Compound & Space group & Case & Functional & Remark & Result \\
\hline
aqueous equilibrium [Sb(OH)3] + Br⁻ + H⁺ ⇌ [SbBr(OH)2(H2O)] & - & - & ωB97M-V/C-PCM//B3LYP-D4 with no outer waters and a literature proton hydration energy & not checked against measurements, and ωB97M-V/SMD's mean absolute error on binding constants is 9.3 log units & logarithmic equilibrium constant log K at 25 °C 0.0 \\
TiN & Fm$\bar{3}$m, No. 225 & cleavage fracture on a (100) plane decorated with Ni_Ti substitutional defects, Ni coverage 2.79 nm⁻², i.e. 1 per 4 surface primitive cells, neutral supercell, 2.12 Å interplanar spacing at the cut, both fracture faces terminated by Ti and N & PBEsol on rescaled r2SCAN geometries & not checked against measurements & change in relaxed cleavage energy per nickel atom (energy of segregation from the crystal to the cleaved surface, negative means embrittlement) -0.34 eV; relative change in relaxed W$_{sep}$ vs. the pure crystal -5.2 %; relaxed work of separation W$_{sep}$ (both surfaces combined) 2.82 J/m² \\
bare Ta(110) surface & - & Ta atom (in Cl3Ta; bonded to 3 Cl, and to 4 Ta of the surface) of reacted TaCl5 (split into Cl3Ta (on Ta) and 2 × Cl (on Ta)), coverage = 0.81/nm2 & PBEsol ΔSCF on r2SCAN+rVV10 geometries & its lab check passed, but had no case like this; other products may be lower; less sure for a transition metal in a compound & Ta 4f7/2 core-level binding energy (CLBE, Fermi-level reference, aligned to one measured peak) 22.82 eV; Ta 4f7/2 binding energy shift relative to the substrate peak 1.25 eV \\
Ru(dmbd)(CO)$_3$* → Ru(CO)$_3$* + dmbd* on Ru(10$\bar{1}$5) with 5.9 CO nm⁻² preadsorbed & - & 1.69 nm² cell, dmbd: 2,3-dimethylbutadiene & r2SCAN+rVV10//rev-vdW-DF2 & the same calculation in rev-vdW-DF2 missed its lab check on clean surfaces' barriers; the clean surface was searched harder than the layer; no saddle was found on the path & peak energy shift ΔE$_{peak}$ vs. the clean surface (proposed path, gas-referenced energies) 1.12 eV \\
bare w-ZnO(10$\bar{1}$0) & - & ordered monolayer of the alcohol C10H5F17O (R-OH → RO* + H*, R = 1H,1H,2H,2H-perfluorodecyl, H* on a surface anion), 2.39 × 10¹⁴ molecules/cm², 2 per cell & rev-vdW-DF2 & this kind of calculation missed its lab check; such tilts were far too large; protons moved, so the layer isn't quite the equation's product & mean polar angle of the tail axes w.r.t. the surface normal 54.5 degrees \\
AlN(10$\bar{1}$0) slab with a single H adsorbed on every top-layer N and a single OH on every top-layer Al & - & band of the rock of CH3 bonded to N (the 2nd highest in wavenumber of 3 such; 3 modes per cell) at the reacting site after the step O-H* + Hf(NMe2)4 → O-Hf(NMe2)3* + HNMe2, cell covering 0.9 square nanometres & r2SCAN+rVV10 & not checked against measurements; noisy force constants; the product may have lower forms & integrated IR absorption intensity per cell, polarised along the surface normal 2.4 km/mol \\
aminated monoclinic HfO2(001), with 3.8 bridging NH2 and 3.8 bridging OH per nm² & - & band of the symmetric Si-C stretch of CH3 bonded to Si (one mode per cell) at the reacting site after the step N-H* + SiMe3(NMe2) → N-SiMe3* + HNMe2, 1.1 nm² cell & r2SCAN+rVV10 & not checked against measurements; the product may have lower forms & integrated IR absorption intensity per cell, polarised along the surface normal 0.0 km/mol \\
amorphous In-Zn oxide (In:Zn = 1:3) & - & O atom (bonded to 1 In and 3 Zn; 2.85 Å from the defect) at an O vacancy with one H 3.7 Å away (charge -1; as H on metal; the missing O was bonded to 4 Zn; the metals nearest to the vacant site are Zn at 1.3 Å, Zn at 1.7 Å, Zn at 1.7 Å, Zn at 2.8 Å and In at 3.3 Å) & r2SCAN & such values missed their lab check; a learned potential made the glass; it may ionize in a larger cell; metals trap two of the electrons, and in HSE06 such forms are almost never as stable as charge +1; includes a lasting rearrangement of the glass & NQCC C_Q for ¹⁷O 2.33 MHz; EFG asymmetry parameter η 0.41 \\
NH$_4$⁺-assisted cleavage by F⁻ of the Si–Ge bond in a SiH$_2$(GeH$_3$)-GeH$_3$ cluster representing SiGe in water & - & 3 additional explicit water molecules, 1 M preassociated etchant, associative pathway & ωB97M-V/SMD//B3LYP-D4 & this method missed its lab check; the change with temperature is unreliable; ωB97M-V's barriers for Ge and SiGe are far above those from measured etch rates & Gibbs free energy of activation ΔG‡ at 80 °C for the greatest climb from the reactants or any previously reached minimum 95.9 kJ/mol; decadic logarithm of the Eyring–Polanyi rate per bond in s⁻¹ at 80 °C with the pre-formed etchant complex at 1 mol dm⁻³ -1.3 \\
gaseous Zr(OMe)4(PH3) & - & name: tetramethoxo(phosphine)zirconium & ωB97X-D3(BJ) & - & zero-point energy 5.240 eV \\
hydrogen interstitial defect in a-In-Zn-O, In/Zn = 5/1 & - & simulation cell of 174 atoms, sample ID 3 & HISS + transition-state theory with r2SCAN prefactors & a learned potential made the glass; the activation energy is too high, to judge by measurements; corrected for the glass's own relaxation & log10 of the pre-exponential factor of the diffusion coefficient in cm²/s, q = +1, from 100 to 400 °C -1.5 \\
OH-terminated amorphous SiO$_2$ (4.1 OH nm⁻²) & - & band of the antisymmetric deformation of CH3 bonded to C (3 modes per cell) at the reacting site before the step O-H* + (O)2Hf(NEtMe)2* → (O)3Hf(NEtMe)* + HNEtMe (earlier: Hf(NEtMe)4 binds at O-H and loses NEtMe as HNEtMe, then the grafted group loses NEtMe as HNEtMe to another O-H), cell covering 1.5 square nanometres & r2SCAN+rVV10 & such values missed their lab check in r2SCAN+rVV10; one small patch, and a learned potential made the glass & lower end of the band's harmonic frequency range 1481 1/cm; position of the band's highest-lying mode in the harmonic approximation 1493 1/cm \\
bare RuO2(110) & - & ordered monolayer of the alcohol C12H26O (R-OH → RO* + H*, R = dodecyl, H* on a surface anion), 2.55 molecules per nm², 1 per cell & rev-vdW-DF2 & not checked against measurements; r2SCAN+rVV10's magnetism here may be an artefact; without spin, though the layer may be magnetic & reaction energy per molecule relative to the uncoated surface and gas-phase molecules (negative = favorable) -2.76 eV; reaction energy per unit area relative to the uncoated surface and gas-phase molecules (negative = favorable) -7.1 eV/nm² \\
P-3m1 hexagonal La$_2$O$_3$ (0001) film, free-standing, 6 cation layers & - & indexed on a 3.9 × 3.9 × 6.1 Å cell, 2×2 cell, bare, doped with 1 Si for La and 1 N for O per 53 Å² cell, dopants in the outermost cation layer & LDA on r2SCAN+rVV10 geometries & the same calculation in r2SCAN+rVV10 missed its lab check; includes a lasting rearrangement of the host & energy change on moving Si from the middle of the film to this site (negative if favorable) -1.832 eV per Si \\
LiTaO3 & R3c & cleavage on the (11-20) plane, LiNbO3-type structure, a corrugated cut whose sides interlock by 0.72 Å, with O outermost on both sides & r2SCAN & - & rigid-body separation energy E$_{sep}$ at a crack opening of 1.4 Å 3.688 J/m²; rigid-body separation energy E$_{sep}$ at a crack opening of 1.9 Å 4.410 J/m²; rigid-body separation energy E$_{sep}$ at a crack opening of 2.6 Å 4.855 J/m²; rigid-body separation energy E$_{sep}$ at a crack opening of 3.6 Å 5.047 J/m²; ideal work of separation (rigid, fully separated) 5.103 J/m² \\
HfB$_2$ & P6/mmm, No. 191 & lithium at an interstitial site & r2SCAN & not checked against measurements; may not be converged with the cell's size & E$_{sol}$(Li) vs. bulk Li 6.67 eV \\
AlSb (F-43m) with Sn on 3.12% of the Al sites (5.4×10²⁰ cm⁻³) & - & periodic array of neutral dopants, at the undoped r2SCAN+rVV10 lattice, no spin-orbit coupling & TASK on r2SCAN geometries & not checked against measurements & calculated mean in-gap impurity-band position ⟨E$_{IB}$⟩ − E$_{VBM}$ (majority spin) 1.63 eV; calculated E$_{bottom}$(in-gap impurity band, majority spin) − E$_V$ 1.29 eV; calculated top of the spin-up (majority) in-gap impurity band, referenced to the valence band top 1.73 eV; occupancy of the majority-spin in-gap impurity band 92 %; percentage tin character of the dopant-induced in-gap band in the majority spin channel 21 %; weight of the majority-spin in-gap impurity band on the neighbors of Sn 54 % \\
N on Si's site near the interface of pseudomorphic Si0.75Ge0.25 on Si(001) & - & 2.4 Å into the Si0.75Ge0.25 from interface 1, at a site bonded to 4 Si, Fermi level at the VBM of Si0.75Ge0.25, against N2 molecules and Si & HISS & one site in one model; not checked against measurements & defect formation energy in charge state +1 1.66 eV; defect formation energy in charge state 0 1.84 eV; defect formation energy in charge state -1 2.73 eV \\
amorphous In-Zn oxide (In:Zn = 1:5) & - & Zn atom (bonded to 5 O; 3.48 Å from the defect) at interstitial H (charge +1; as a hydroxyl; nearest metals Zn at 2.4 Å, Zn at 2.4 Å, Zn at 2.5 Å, In at 2.7 Å and Zn at 2.7 Å) & LAK on r2SCAN geometries & such values missed their lab check; a learned potential made the glass & ⁶⁷Zn C_Q -16.9 MHz \\
(111) surface of CdF$_2$ & - & reaction Cd* + 2 F* + HCOOH(g) → Cd vacancy + CdF(HCOO)(g) + HF(g) at a top Cd atom (originally bonded to 7 F), simulation cell with a 1.50 nm² cross-section parallel to the surface & ωB97M-V//r2SCAN+rVV10 & r2SCAN+rVV10 missed its lab check on which materials etch & overall reaction energy, normalised to the number of atoms removed 4.37 eV \\
Y atom occupying an W site in amorphous Ni$_{55}$W$_{45}$ & - & sample mean, one value per site & PBEsol on r2SCAN geometries & not checked against measurements; a learned potential made the glass; only 1 site gave a value & site-substitution energy against elemental bulk Y and W 0.31 eV \\
the gas-phase ligand exchange Hf(N(CH3)2)4 + SiH(CH3)3 → HfH(N(CH3)2)3 + Si(CH3)3(N(CH3)2) & - & - & ωB97M-V//ωB97X-D3(BJ) & not checked against measurements & activation enthalpy ΔH‡ at 298 K for the singlet pathway from isolated reactants 36.8 kJ/mol \\
amorphous In-Ga-Zn oxide (In:Ga:Zn = 2:1:2) & - & In atom (neighbours O at 2.15, 2.18, 2.19, 2.20, 2.22 and 2.41 Å; nearest metal In at 3.09 Å), defect-free, quenched sample 7 & r2SCAN ΔSCF & not checked against measurements; a learned potential made the glass & In 3d XPS binding energy shift vs. the mean over In atoms in the defect-free film 0.33 eV \\
cubic BN & - & manganese atom occupying a boron lattice site, M$_{tot}$ = 1 μ_B at q = +1, M$_{tot}$ = 2 μ_B at q = 0, metastable state at q = 0 & HSE06 & a lower electronic state was found & configuration-coordinate difference ΔQ between the q = +1 and q = 0 equilibrium geometries 1.26 amu^½ Å; largest atom displacement on changing charge state, +1/0 0.13 Å \\